* HfTa3Rh4 (space group No. 8), under biaxial strain of +1.6% in the (001) plane, other dimensions fixed: PBEsol lowest Γ-point phonon frequency excluding acoustic modes (imaginary reported as negative) 66.45 cm^-1
* CaZn2As2 (space group No. 164), -2% isotropic strain within the (0001) plane: r²SCAN theoretical electronic band gap 1.0 eV
* CaZrF6 (space group No. 67): HSE06+BSE exciton binding energy (lowest direct state) 2.272 eV, excitation energy of the lowest-lying bright excitonic state 6.820 eV, n(589 nm) with excitonic effects 1.629
* CaMgGe3 (space group Pmn21): r²SCAN crystallographic density Dx 3.823 g cm⁻³, mean distance to the closest neighbouring atom 2.621 Å, length of lattice vector a 4.305 Å, b 8.289 Å, length of lattice vector c 6.872 Å, average distance from the Ge site to the atoms in its nearest-neighbour shell 2.506 Å